Relaxed structures from a DFT study of these cases:
- a regular As-As bond with added 2 F near the interface of Al2O3 on As-terminated In0.5Ga0.5As(001)
- a regular As-As bond near the interface of Al2O3 on As-terminated In0.5Ga0.5As(001)

They can include metastable forms and reference structures, such as a clean host or a free molecule. Learned potentials proposed many of the starting structures, and made any amorphous part.

A periodic cell (Al58As56F2Ga24H4In24O81, charge -2), relaxed in r2SCAN:
249
Lattice="11.849 0 0 0 11.7451 0 -0.5169 -0.4714 31.2563" pbc="T T T"
As 7.956 2.12 0.199
As 4.16 4.71 0.181
As 0.953 0.744 0.26
As 8.145 7.738 0.269
As 10.675 4.828 0.371
H 5.265 5.739 0.364
As 0.689 6.503 0.438
As 9.643 9.7 0.617
As 3.521 9.38 0.663
In -0.015 2.775 1.569
In 5.845 8.719 1.559
Ga 2.693 11.487 1.622
Ga 8.566 0.015 1.703
In 5.764 2.948 1.658
Ga 2.649 5.725 1.863
Ga 9.052 5.925 1.85
In 11.743 8.601 1.855
As 4.171 1.306 2.999
As 10.125 1.376 3.084
As 7.436 4.407 3.096
As 4.234 7.174 3.154
As 7.323 10.176 3.188
As 1.481 4.119 3.275
As 1.437 10.12 3.29
As 10.2 7.273 3.491
Ga 8.744 2.812 4.558
In 5.728 11.66 4.626
Ga 2.915 2.721 4.657
In 5.772 5.71 4.676
Ga 2.868 8.627 4.65
Ga 8.722 8.738 4.748
In 11.635 11.609 4.652
In -0.058 5.639 4.763
As 1.497 1.272 6.087
As 7.403 1.338 6.062
As 4.251 4.176 6.145
As 10.111 4.189 6.115
As 1.54 7.164 6.146
As 7.367 7.203 6.129
As 4.201 10.13 6.102
As 10.117 10.148 6.186
In -0.085 2.745 7.58
In 5.854 2.745 7.64
Ga 2.886 5.678 7.586
Ga 8.771 5.709 7.553
In -0.093 8.627 7.611
In 5.795 8.679 7.609
Ga 2.841 11.561 7.591
Ga 8.75 11.62 7.589
As 10.163 1.28 9.034
As 1.51 4.231 9.031
As 7.455 4.254 9.05
As 4.245 7.139 9.036
As 10.142 7.131 9.039
As 7.416 10.131 9.048
As 4.238 1.255 9.058
As 1.518 10.089 9.068
Ga 2.901 2.777 10.497
Ga 8.836 2.77 10.493
In -0.115 5.65 10.538
In 5.855 5.712 10.537
Ga 2.892 8.587 10.521
Ga 8.771 8.616 10.5
In -0.098 11.552 10.532
In 5.837 11.553 10.581
As 1.51 1.334 11.918
As 7.466 1.342 11.947
As 1.52 7.106 11.948
As 10.152 10.048 11.941
As 10.197 4.136 12.024
As 4.301 4.204 11.978
As 7.417 7.177 12.017
As 4.315 9.976 11.993
Ga 2.917 -0.185 13.251
Ga 8.809 -0.168 13.375
Ga 8.768 5.623 13.406
Ga 2.916 5.663 13.435
In -0.113 8.543 13.411
In 5.94 2.8 13.52
In -0.011 2.712 13.585
In 5.88 8.577 13.686
As 1.487 10.176 14.646
As 4.331 1.156 14.736
As 10.172 6.994 14.838
As 10.201 1.158 14.928
As 7.595 10.151 14.936
As 1.667 4.188 14.973
As 4.167 7.065 15.04
As 7.481 4.286 15.052
Ga 2.838 8.861 16.204
Ga 3.001 2.476 16.317
Ga 8.953 2.768 16.399
In -0.109 5.569 16.401
Ga 9.022 8.534 16.391
In -0.065 11.356 16.419
In 5.74 11.382 16.391
In 5.859 5.709 16.692
As 6.894 7.985 17.347
As 0.862 7.833 17.42
As 11.062 3.367 17.514
As 7.407 1.317 17.709
H 8.479 0.249 17.757
As 2.088 0.565 17.771
As 4.56 3.528 17.887
As 10.842 9.384 17.903
As 3.778 10.42 17.896
F 8.674 4.938 18.727
H 1.326 7.623 18.847
F 4.466 7.622 19.027
Al 2.948 4.102 19.473
Al 6.04 7.989 19.637
Al -0.173 3.646 19.797
O 1.329 4.737 19.803
O 9.49 11.389 19.785
Al 8.383 5.977 19.988
Al 7.454 1.708 20.143
O 0.018 1.835 20.138
O 6.642 6.281 20.07
O 6.613 9.648 20.131
Al 1.634 1.017 20.18
O 4.416 0.498 20.336
O 9.25 7.431 20.285
Al 10.343 0.942 20.498
O 9.123 2.262 20.519
Al 8.163 10.543 20.504
Al 4.494 2.153 20.616
O 2.67 2.578 20.672
O 6.153 2.824 20.7
O 3.715 5.22 20.698
Al 5.478 10.951 20.715
O 7.055 0.156 20.965
Al 1.991 5.902 21.104
Al 5.278 5.971 21.135
O 1.283 -0.168 21.384
O 5.195 7.687 21.436
O 11.028 3.94 21.464
O 8.572 4.986 21.538
O 2.452 7.563 21.508
O 0.242 6.442 21.708
Al 9.867 8.211 21.66
Al 9.267 3.383 21.911
O 9.001 9.798 21.893
O -0.347 8.968 21.959
O 4.543 10.2 22.085
Al 3.843 8.499 22.185
O 10.502 0.607 22.275
Al 6.157 3.363 22.447
O 4.386 2.739 22.451
O 1.848 4.774 22.533
O 6.147 5.173 22.522
Al 0.958 7.86 22.518
Al 0.649 10.422 22.454
Al 2.647 3.215 22.629
Al 0.048 4.974 22.61
O 7.773 2.588 22.661
Al 7.87 5.907 22.895
O 9.171 7.181 23.012
O 1.943 9.398 23.108
Al 9.693 10.792 23.197
Al 11.382 1.79 23.285
O 1.203 2.397 23.257
O 10.106 2.997 23.566
Al 4.72 11.064 23.636
O 5.843 0.798 23.769
O 3.938 7.766 23.863
O 11.368 10.708 23.894
O 8.437 0.009 23.996
Al 7.454 1.48 23.984
O 3.48 0.59 24.164
O 1.085 7.376 24.238
O 6.066 3.209 24.324
O 8.296 4.849 24.34
O 11.362 5.172 24.324
Al 4.589 2.029 24.411
O 7.003 6.975 24.366
O 6.058 10.045 24.387
O 3.153 3.334 24.59
O 8.982 9.421 24.562
Al 8.728 7.698 24.658
Al 2.491 8.602 24.686
Al 9.902 4.244 24.831
Al 5.284 7.216 24.834
O 3.697 10.033 24.92
O -0.073 1.424 24.998
Al 6.616 4.756 25.029
Al 7.657 10.457 24.955
Al 1.492 2.431 25.158
O 5.004 5.512 25.299
Al -0.169 -0.256 25.427
Al 0.73 6.042 25.382
Al 2.967 -0.231 25.712
O 7.868 1.687 25.777
Al 3.511 4.64 25.794
O 2.413 5.949 25.98
O 9.516 7.001 26.007
Al 5.258 9.902 26.017
O 1.313 10.778 25.998
O 0.951 3.752 26.195
O 2.385 1.363 26.303
O 4.881 2.044 26.259
O 9.834 3.451 26.405
O 5.274 8.145 26.355
O 2.192 8.484 26.434
O 10.285 0.064 26.506
Al 9.482 1.679 26.585
O 7.058 10.305 26.605
Al 6.519 2.421 26.678
O 6.808 4.18 26.687
O 4.378 11.187 26.911
O 0.239 6.694 26.998
Al 10.537 7.588 27.268
O 11.109 9.277 27.313
Al 1.096 9.6 27.424
Al 3.469 2.071 27.531
O 3.427 3.886 27.454
Al 2.108 7.004 27.528
Al 1.098 3.695 27.947
Al 10.577 10.854 28.014
Al 5.176 7.663 28.075
Al 9.666 3.743 28.252
Al 6.738 4.892 28.29
O 3.808 6.569 28.285
Al 7.636 10.066 28.266
O 9.342 1.97 28.355
O 6.855 2.068 28.354
O 6.562 6.622 28.436
O 8.345 8.514 28.401
O 0.411 11.163 28.425
O 1.8 2.166 28.63
O 11.327 4.155 28.619
O 8.439 4.939 28.732
O 1.671 5.321 28.704
O 1.716 8.469 28.748
O 8.998 11.158 28.725
Al 4.71 11.269 28.667
O 4.672 9.203 28.806
O 4.409 1.385 28.917
O 10.281 6.81 28.864
Al 3.6 4.918 28.969
O 6.501 11.226 29.025
Al 8.398 6.896 29.098
Al 7.955 0.865 29.165
O 5.403 4.141 29.158
O 2.931 11.068 29.197
Al -0.109 5.79 29.265
Al 1.517 0.502 29.369
Al 3.034 9.307 29.617
Al 5.656 2.407 29.654
H 9.551 9.4 30.439

A periodic cell (Al58As56F2Ga24H4In24O81, charge -1, net moment 1 μB), relaxed in r2SCAN:
249
Lattice="11.849 0 0 0 11.7451 0 -0.5169 -0.4714 31.2563" pbc="T T T"
As 7.96 2.097 0.225
As 4.152 4.703 0.192
As 0.948 0.729 0.256
As 8.142 7.73 0.272
As 10.677 4.825 0.384
H 5.26 5.73 0.373
As 0.694 6.496 0.469
As 9.639 9.691 0.625
As 3.515 9.363 0.661
In -0.013 2.762 1.567
In 5.841 8.713 1.556
Ga 2.692 11.474 1.617
Ga 8.562 0.002 1.718
In 5.759 2.94 1.666
Ga 2.653 5.712 1.885
Ga 9.047 5.919 1.855
In 11.736 8.6 1.866
As 4.165 1.296 3
As 10.126 1.368 3.089
As 7.434 4.399 3.099
As 4.237 7.171 3.162
As 7.316 10.162 3.196
As 1.476 4.104 3.283
As 1.438 10.115 3.293
As 10.196 7.265 3.496
Ga 8.743 2.806 4.556
In 5.721 11.653 4.624
Ga 2.913 2.709 4.658
In 5.774 5.704 4.677
Ga 2.865 8.622 4.651
Ga 8.719 8.729 4.75
In 11.636 11.604 4.652
In -0.063 5.631 4.762
As 1.495 1.264 6.093
As 7.398 1.331 6.059
As 4.248 4.171 6.142
As 10.107 4.184 6.12
As 1.534 7.158 6.144
As 7.372 7.19 6.135
As 4.194 10.128 6.106
As 10.115 10.143 6.184
In -0.087 2.742 7.575
In 5.851 2.741 7.63
Ga 2.882 5.673 7.575
Ga 8.773 5.699 7.562
In -0.099 8.623 7.602
In 5.796 8.674 7.592
Ga 2.833 11.557 7.596
Ga 8.748 11.617 7.578
As 10.159 1.275 9.028
As 1.507 4.229 9.027
As 4.245 7.137 9.018
As 10.145 7.131 9.046
As 7.414 10.127 9.036
As 4.231 1.26 9.059
As 7.451 4.237 9.057
As 1.503 10.085 9.072
Ga 8.834 2.75 10.493
Ga 2.892 2.781 10.492
In -0.109 5.647 10.534
In 5.845 5.707 10.515
Ga 2.895 8.582 10.493
Ga 8.765 8.621 10.485
In -0.116 11.552 10.532
In 5.837 11.554 10.556
As 1.498 1.338 11.913
As 1.553 7.098 11.938
As 7.468 1.306 11.957
As 10.187 4.136 12.01
As 4.303 4.205 11.978
As 7.408 7.176 11.994
As 4.299 9.991 11.966
As 10.132 10.045 11.953
Ga 2.907 -0.179 13.238
Ga 8.807 -0.185 13.413
Ga 8.756 5.624 13.376
Ga 2.926 5.657 13.441
In -0.078 8.55 13.361
In 5.949 2.792 13.491
In -0.03 2.717 13.566
In 5.857 8.584 13.612
As 1.469 10.198 14.634
As 4.31 1.183 14.715
As 10.206 6.994 14.762
As 10.18 1.177 14.939
As 1.637 4.211 14.961
As 7.468 4.291 15.022
As 4.16 7.132 15.046
As 7.506 10.14 14.979
Ga 9.104 8.614 16.22
Ga 2.8 8.908 16.214
Ga 2.983 2.521 16.283
Ga 8.932 2.797 16.401
In -0.134 5.589 16.398
In -0.066 11.394 16.409
In 5.681 11.478 16.425
In 5.774 5.667 16.611
As 0.83 7.856 17.411
As 11.04 3.391 17.512
As 7.277 7.647 17.476
As 7.399 1.346 17.726
H 8.461 0.267 17.76
As 2.078 0.612 17.757
As 4.554 3.544 17.848
As 10.807 9.415 17.86
As 3.722 10.455 17.92
F 8.668 4.924 18.782
H 1.264 7.659 18.849
F 4.579 7.765 18.814
Al 2.948 4.089 19.467
Al 6.046 8.012 19.657
Al -0.187 3.662 19.798
O 1.328 4.73 19.793
O 9.509 11.411 19.778
Al 8.387 5.965 20.045
O 0.014 1.856 20.13
O 6.64 6.301 20.07
O 6.636 9.668 20.084
Al 1.623 1.037 20.173
Al 7.445 1.726 20.165
O 4.443 0.495 20.325
O 9.245 7.432 20.297
Al 10.342 0.967 20.506
O 9.114 2.283 20.527
Al 8.19 10.559 20.497
Al 4.484 2.132 20.684
O 2.684 2.576 20.652
O 6.13 2.834 20.713
O 3.714 5.23 20.67
Al 5.505 10.959 20.726
O 7.074 0.159 20.976
Al 1.982 5.895 21.091
Al 5.268 5.978 21.132
O 5.13 7.712 21.333
O 1.286 -0.159 21.366
O 11.017 3.952 21.467
O 2.442 7.558 21.475
O 8.555 4.998 21.585
O 0.234 6.44 21.701
Al 9.88 8.214 21.668
Al 9.263 3.393 21.931
O -0.331 8.977 21.945
O 9.016 9.806 21.886
O 4.572 10.203 22.085
Al 3.81 8.525 22.17
O 10.499 0.633 22.28
Al 0.67 10.427 22.444
O 4.373 2.744 22.468
Al 6.15 3.385 22.46
O 1.845 4.78 22.529
O 6.127 5.198 22.519
Al 0.963 7.86 22.497
Al 0.04 4.98 22.617
O 7.765 2.601 22.667
Al 2.644 3.231 22.687
Al 7.858 5.937 22.942
O 9.204 7.184 23.023
O 1.986 9.395 23.069
Al 9.702 10.802 23.199
Al 11.371 1.803 23.309
O 1.195 2.405 23.277
O 10.099 3.021 23.584
Al 4.733 11.062 23.643
O 5.843 0.804 23.758
O 3.959 7.76 23.833
O 11.389 10.718 23.876
O 8.445 0.025 23.992
Al 7.45 1.487 23.99
O 3.484 0.582 24.168
O 1.098 7.395 24.217
O 6.056 3.205 24.323
O 11.364 5.185 24.331
O 7.018 7.05 24.313
Al 4.59 2.017 24.43
O 8.273 4.867 24.382
O 6.077 10.063 24.396
O 3.155 3.335 24.602
O 9.011 9.45 24.553
Al 8.749 7.73 24.657
Al 2.512 8.598 24.678
Al 5.305 7.221 24.819
Al 9.898 4.266 24.858
O 3.711 10.024 24.914
O -0.083 1.42 25.012
Al 7.676 10.474 24.966
Al 6.614 4.704 25.082
Al 1.482 2.419 25.186
O 5.031 5.517 25.307
Al -0.169 -0.266 25.429
Al 0.731 6.077 25.369
Al 2.975 -0.244 25.717
O 7.86 1.677 25.79
Al 3.522 4.645 25.806
O 2.409 5.941 25.965
O 9.515 7.011 26.007
Al 5.277 9.894 26.022
O 1.319 10.764 25.984
O 0.942 3.728 26.219
O 2.391 1.349 26.311
O 4.886 2.026 26.268
O 5.286 8.137 26.347
O 9.825 3.45 26.419
O 2.206 8.475 26.425
O 10.28 0.052 26.506
Al 9.482 1.671 26.594
O 7.078 10.292 26.612
Al 6.518 2.378 26.725
O 6.796 4.138 26.727
O 4.389 11.173 26.912
O 0.241 6.709 26.975
Al 10.537 7.583 27.278
O 11.113 9.273 27.314
Al 1.101 9.589 27.416
Al 3.465 2.065 27.545
O 3.442 3.883 27.457
Al 2.1 6.995 27.526
Al 1.085 3.684 27.963
Al 10.585 10.848 28.019
Al 5.174 7.648 28.068
Al 9.662 3.728 28.271
Al 6.733 4.877 28.322
O 3.804 6.554 28.276
Al 7.65 10.046 28.276
O 6.856 2.041 28.395
O 9.341 1.955 28.363
O 6.561 6.609 28.438
O 8.363 8.494 28.4
O 0.422 11.162 28.413
O 1.81 2.161 28.638
O 11.321 4.137 28.644
O 8.437 4.928 28.749
O 1.66 5.316 28.708
O 1.717 8.46 28.74
O 9.008 11.141 28.74
Al 4.715 11.251 28.672
O 4.673 9.187 28.802
O 4.411 1.37 28.922
O 10.292 6.789 28.87
Al 3.595 4.91 28.978
O 6.508 11.201 29.033
Al 8.404 6.88 29.106
Al 7.962 0.84 29.193
O 5.4 4.123 29.185
O 2.936 11.055 29.198
Al -0.116 5.763 29.313
Al 1.524 0.491 29.371
Al 3.034 9.292 29.614
Al 5.647 2.387 29.685
H 9.548 9.393 30.449

A periodic cell (Al58As56F2Ga24H4In24O81, charge -1, net moment 1 μB), relaxed in r2SCAN:
249
Lattice="11.849 0 0 0 11.7451 0 -0.5169 -0.4714 31.2563" pbc="T T T"
As 0.929 0.739 0.23
As 7.968 2.151 0.217
As 4.155 4.734 0.19
As 8.121 7.741 0.28
As 10.642 4.834 0.407
H 5.255 5.762 0.405
As 0.666 6.498 0.5
As 3.475 9.356 0.62
As 9.605 9.707 0.652
In 11.806 2.758 1.561
In 5.73 2.949 1.65
In 5.795 8.726 1.553
Ga 2.653 11.466 1.598
Ga 8.526 0.031 1.715
Ga 2.627 5.716 1.888
Ga 9.004 5.933 1.872
In 11.692 8.602 1.889
As 4.116 1.308 2.992
As 10.081 1.389 3.102
As 7.379 4.412 3.113
As 4.184 7.189 3.173
As 7.26 10.187 3.193
As 1.428 4.113 3.288
As 1.397 10.127 3.298
As 10.137 7.281 3.522
Ga 8.682 2.823 4.567
In 5.655 11.662 4.624
Ga 2.852 2.712 4.66
In 5.705 5.71 4.686
Ga 2.805 8.628 4.664
In 11.579 11.609 4.654
In 11.722 5.63 4.77
Ga 8.644 8.75 4.758
As 1.421 1.279 6.107
As 7.321 1.349 6.07
As 10.022 4.211 6.143
As 7.279 7.219 6.149
As 4.127 10.139 6.119
As 4.167 4.187 6.156
As 1.456 7.17 6.158
As 10.036 10.17 6.194
Ga 8.662 -0.104 7.593
In 5.761 2.752 7.638
In 11.67 2.753 7.583
Ga 2.788 5.679 7.591
Ga 8.666 5.73 7.578
In 11.658 8.635 7.603
In 5.704 8.687 7.631
Ga 2.755 11.56 7.598
As 1.401 4.242 9.05
As 4.139 1.266 9.069
As 10.055 1.309 9.056
As 7.328 4.272 9.078
As 4.124 7.155 9.052
As 10.033 7.17 9.057
As 1.405 10.102 9.077
As 7.322 10.16 9.068
Ga 2.772 2.76 10.492
Ga 8.716 2.797 10.508
In 11.605 5.667 10.527
Ga 2.749 8.585 10.525
Ga 8.672 8.665 10.523
In 11.646 11.577 10.529
In 5.745 -0.157 10.592
In 5.699 5.715 10.557
As 1.377 1.352 11.959
As 7.359 1.379 11.999
As 4.124 4.19 11.999
As 10.063 4.176 12.04
As 1.341 7.133 11.979
As 7.302 7.189 11.997
As 4.17 10.014 11.964
As 10.058 10.109 11.989
Ga 2.784 -0.192 13.267
Ga 8.759 -0.077 13.431
Ga 2.646 5.586 13.412
Ga 8.645 5.671 13.417
In 5.801 2.837 13.542
In 11.597 8.588 13.485
In -0.174 2.747 13.588
In 5.735 8.608 13.577
As 4.097 1.261 14.74
As 1.357 10.232 14.734
As 4.006 7.001 14.841
As 9.946 7.088 14.899
As 7.427 10.223 14.854
As 10.124 1.251 15.086
As 1.367 4.231 15.104
As 7.341 4.359 15.079
Ga 2.659 8.667 16.062
In 5.725 -0.058 16.262
Ga 2.752 2.528 16.395
Ga 8.754 8.714 16.37
Ga 8.772 2.835 16.468
In 11.425 5.634 16.526
In 5.518 5.674 16.585
In -0.092 11.473 16.611
As 4.635 9.544 17.303
As 0.684 7.873 17.447
As 6.487 7.968 17.503
As 4.549 3.483 17.729
H 8.42 0.254 17.764
As 2.115 0.572 17.753
As 7.352 1.33 17.802
As 10.64 9.438 17.926
As 10.077 4.18 18.224
F 8.79 6.66 18.196
H 1.169 7.71 18.872
Al 3.048 3.933 19.466
Al 8.609 5.814 19.714
O 1.434 4.624 19.752
O 6.813 5.912 19.781
O 9.547 11.419 19.789
Al -0.089 3.622 19.851
O 0.036 1.842 20.025
Al 6.86 7.858 19.972
Al 1.637 0.983 20.098
F 4.157 9.379 20.147
O 6.841 9.643 20.132
O 4.452 0.341 20.267
Al 7.452 1.705 20.267
Al 10.401 0.96 20.509
O 9.151 2.257 20.526
O 3.837 5.153 20.576
O 8.635 7.528 20.552
Al 5.408 10.694 20.646
Al 8.216 10.662 20.577
O 2.773 2.477 20.665
O 6.084 2.778 20.725
Al 4.513 1.917 20.821
Al 5.483 5.76 20.907
O 7.045 0.165 21.014
Al 2.135 5.833 21.044
O 5.508 7.497 21.21
O 1.189 -0.18 21.296
O 8.79 4.97 21.428
O 2.604 7.503 21.401
O 11.184 3.824 21.558
O 0.376 6.377 21.586
Al 9.772 8.265 21.722
Al 4.107 8.472 21.845
Al 9.36 3.35 21.941
O -0.358 8.889 21.877
O 9.042 9.877 21.947
O 4.825 10.127 22.237
O 10.53 0.656 22.292
O 6.303 5.119 22.393
Al 1.069 7.845 22.375
Al 0.626 10.389 22.393
O 4.427 2.648 22.536
Al 6.199 3.33 22.484
O 1.983 4.744 22.496
O 7.819 2.556 22.626
Al 0.187 4.975 22.603
Al 2.719 3.188 22.757
Al 8.012 5.855 22.781
O 9.26 7.157 23.047
O 1.929 9.405 23.017
Al 9.736 10.837 23.246
Al 11.429 1.816 23.313
O 1.262 2.377 23.308
O 10.125 2.976 23.622
O 4.077 7.795 23.665
Al 4.867 11.048 23.704
O 5.948 0.82 23.837
O 11.402 10.689 23.871
Al 7.553 1.496 24.022
O 8.524 0.018 24.099
O 1.219 7.316 24.08
O 3.587 0.571 24.187
O 6.135 3.263 24.332
O 8.389 4.841 24.268
O -0.392 5.165 24.297
O 7.043 6.889 24.379
Al 4.674 2.016 24.467
Al 2.607 8.601 24.528
O 6.174 10.062 24.492
O 3.203 3.316 24.624
O 9.025 9.376 24.597
Al 8.751 7.649 24.689
Al 9.979 4.27 24.847
Al 5.308 7.226 24.767
O 3.775 10.009 24.919
O -0.047 1.403 25.017
Al 6.7 4.856 25.002
Al 7.76 10.451 25.07
Al 1.526 2.389 25.219
O 5.029 5.522 25.245
Al 0.799 6.118 25.308
Al -0.136 -0.283 25.421
Al 3.037 -0.259 25.708
O 7.949 1.744 25.797
Al 3.577 4.636 25.801
O 2.441 5.909 25.952
O 9.53 6.947 26.041
O 1.365 10.781 25.963
Al 5.326 9.878 26.067
O 0.969 3.675 26.25
O 2.463 1.331 26.323
O 4.958 2.078 26.288
O 5.306 8.113 26.323
O 2.219 8.451 26.296
O 9.898 3.488 26.426
O 10.324 0.05 26.514
Al 9.571 1.7 26.59
Al 6.597 2.491 26.677
O 6.869 4.255 26.669
O 7.132 10.268 26.701
O 0.288 6.73 26.908
O 4.444 11.184 26.921
Al 10.59 7.569 27.264
O 11.151 9.271 27.282
Al 1.145 9.568 27.329
Al 3.523 2.078 27.548
O 3.474 3.893 27.465
Al 2.152 7.007 27.457
Al 1.131 3.683 27.981
Al 5.221 7.653 28.05
Al 10.637 10.843 28.024
O 3.847 6.566 28.246
Al 9.716 3.759 28.266
Al 6.787 4.923 28.292
O 9.41 1.981 28.361
O 6.929 2.118 28.356
O 6.623 6.651 28.436
Al 7.707 10.064 28.356
O 0.481 11.145 28.4
O 8.448 8.522 28.471
O 1.864 2.161 28.652
O 11.371 4.137 28.686
O 1.694 5.337 28.709
O 1.803 8.482 28.651
Al 4.779 11.299 28.678
O 8.486 4.954 28.752
O 4.738 9.2 28.785
O 9.071 11.173 28.769
O 4.48 1.405 28.923
O 10.368 6.793 28.869
Al 3.634 4.935 28.966
Al 8.467 6.89 29.119
O 6.565 11.253 29.07
Al 8.022 0.895 29.169
O 5.449 4.172 29.168
O 3.009 11.088 29.219
Al -0.059 5.762 29.341
Al 1.565 0.488 29.358
Al 5.72 2.437 29.648
Al 3.088 9.315 29.572
H 9.529 9.413 30.482
